First-principles data

| Compound | Symmetry | System | Theory | Remark | Result | experimental value |
|---|---|---|---|---|---|---|
| Nb6Ni8Sn9 | No. 216 | - | DFT-r2SCAN | - | mean atomic volume 18.6 Å3/atom | - |
| LiZn2Be2AlS6 | No. 33 | - | DFT-r2SCAN | - | magnetic moment 0.00 Bohr magnetons per atom | - |
| Co2HfGe | Fm-3m | - | DFT-r2SCAN | - | magnetic moment 0.50 Bohr magnetons per atom | - |
| Co4SiP3 | No. 6 | (10-1) surface plane | DFT-r2SCAN | - | surface energy 1.82 J m⁻² | - |
| Ni9Al6Si10 | No. 44 | anion: Si | DFT-r2SCAN | - | ΔE_hydrolysis (to SiH4) -2.14 eV per H₂O | - |
| Ca2Sn5Te8 | No. 123 | - | DFT-r2SCAN | - | calculated band gap 0.00 eV | - |
| BaB2O4 | No. 60 | - | DFT-r2SCAN | - | D_calc 3.75 g cm⁻³; E_compound − E_competing phases 18 meV/atom; cohesive energy of the solid 6.57 eV/atom | BaB2O4 (β, R3c): density = 3.84 g/cm³ (single crystal) |
| Ta6CN | No. 163 | - | DFT-r2SCAN | - | mean atomic volume 14.9 Å3/atom | - |
| BiInO3 | No. 62 | - | DFT-r2SCAN | - | magnetic moment 0.00 Bohr magnetons per atom | - |
| Ni6Hg2Cd2Zn3Al2 | No. 65 | - | DFT-r2SCAN | - | mean atomic volume 14.5 Å3/atom | - |
| ZnTa2F12 | No. 148 | - | r2SCAN+D4 | - | magnetic moment 0.00 Bohr magnetons per atom | - |
| TiVGe | P4/nmm | (111) surface | DFT-r2SCAN | - | WF 4.47 eV | - |
| Lu2S3 | No. 206 | - | DFT-r2SCAN | - | B0 73 GPa | - |
| Y3Zr2Sn2Sb | No. 63 | (100) surface plane | DFT-r2SCAN | on the Y side of (100), C next to Y, H to Y and Zr | r²SCAN barrier height Eb for dissociative chemisorption of gaseous CH4 0.23 eV; ΔE‡_diss(CH4*, r²SCAN) 0.46 eV; ETS for CH4 dissociation in r2SCAN 0.23 eV | - |
| Tc6CoIr3 | No. 11 | - | DFT-r2SCAN | - | modulus of rigidity (G) 192 GPa; modulus of elasticity in tension 483 GPa | - |
| TiCuSi | No. 62 | (210) surface plane | DFT-r2SCAN | - | surface energy 1.78 J m⁻² | - |